DFT results

* monoclinic ZrO2, Ba_Zr center: HSE Ba off-site displacement, q = +2 0.69 Å
* amorphous phase of In-Ga-Zn-O with 3:1:1 cation stoichiometry, Zn atom (bonded to 4 O; 3.71 Å from the defect) at an O vacancy holding one H (charge +1; as H on metal; the missing O was bonded to 2 In and 2 Zn; nearest metals Zn at 1.9 Å, Zn at 1.9 Å, In at 2.1 Å, In at 2.5 Å and Zn at 3.7 Å): LAK on r2SCAN geometries (remark: such values missed their lab check; a learned potential made the glass) ⁶⁷Zn quadrupole coupling constant (C_Q) -28.2 MHz
* amorphous phase of In-Ga-Zn-O with 2:1:2 cation stoichiometry, Ga atom (bonded to 5 O at 1.90 to 2.00 Å), quenched sample no. 6, free of defects: r²SCAN (remark: such values missed their lab check; a learned potential made the glass) ⁷¹Ga quadrupolar coupling constant C_Q 12.0 MHz, quadrupolar asymmetry parameter ηQ 0.73
* Ru2Al3 in I4/mmm, no. 139, Os2Al3-type, (110)[1-10] shear, other stress components relaxed: GGA-PBEsol (remark: the same calculation in r2SCAN missed its lab check) ideal shear strength (first maximum of the true stress) 14.3 GPa
* amorphous In-Ga-Zn oxide (In:Ga:Zn = 3:2:1), O atom (bonded to 1 In and 2 Ga; 3.93 Å from the defect) at an O vacancy (charge +2; the missing O was bonded to 1 In and 2 Ga; nearest metals In at 1.9 Å, Ga at 2.2 Å, Ga at 2.7 Å, Ga at 3.4 Å and Ga at 3.5 Å): LAK on r2SCAN geometries (remark: such values missed their lab check; a learned potential made the glass; includes a lasting rearrangement of the glass) ¹⁷O quadrupole coupling C_Q (eQV_zz/h) 3.81 MHz
* Ti on Ga's site with added H near the interface of amorphous Al2O3 on β-Ga2O3(-201), distance into β-Ga2O3 from interface 1: 2.3 Å: HISS (remark: one site in one model; its depth differs with its charge; not checked against measurements) charge transition level (CTL) +2/+1 with the β-Ga2O3 VBM set to zero 3.57 eV, charge transition level (CTL) +1/-1 with the β-Ga2O3 VBM set to zero 5.18 eV
* Ir in Fm-3m, randomly placed Nb atoms on Ir sites, 5.8 per 100 lattice sites: GGA-PBEsol smallest nearest-neighbour separation between niobium atoms 2.86 Å, smallest separation between any niobium atom and its nearest iridium neighbour 2.62 Å, smallest nearest-neighbour separation between iridium atoms 2.65 Å
* CH3NCH2* fragmentation step giving CH3N* + CH2* on a CoSi2(110) slab with an Co/Si mixed termination: RPBE//rev-vdW-DF2 (remark: not checked against measurements) ΔrE for separately adsorbed species -0.65 eV
* 0/−1 couple [TiOCl2(H2O)3]/[TiCl2(OH)2(H2O)2]⁻ in water: ωB97M-V/SMD//B3LYP-D4 with 12 explicit outer waters (remark: the method's mean absolute error on like measurements is 0.19 V) standard reduction potential vs. SHE -0.29 V
* HfZrO4 in Pc, no. 7, Sb_Hf center, μ_tot(q = -2) = 1 μB, μ_tot(q = -3) = 0 μB, q = -2 in a metastable atomic configuration: HSE (remark: one charge is never the lowest (negative U); the same atoms are lower as another defect; the host also self-traps holes; such values missed their lab check) luminescence band width at 0 K for capture of a hole by the defect with charge -3 0.42 eV
* strontium-doped Hf0.5Zr0.5O2, antipolar orthorhombic phase (Pbca), 6.25% of cation sites doped, 3.12% of oxygen sites vacant as compensation, film constrained in plane to the (111) net of the polar phase, biaxially strained by -2%, own lowest-energy orientation, alloy modeled by one Hf15Zr15Sr2O62 SQS: r2SCAN+rVV10 (remark: not checked against measurements) shortest axis of the pseudocubic unit cell 4.994 Å, intermediate edge length of the pseudocubic cell 5.091 Å, largest pseudocubic lattice parameter 5.236 Å
* bare Al(111) surface, ordered monolayer of the phosphonic acid C8H19O3P (R-PO(OH)2 → RPO3H* + ½ H2, R = octyl), packing density 3.63 molecules/nm², 1 per supercell: optB88-vdW on rev-vdW-DF2 geometries (remark: not checked against measurements; noisy by about 0.05 eV) substrate work function before coating 4.23 eV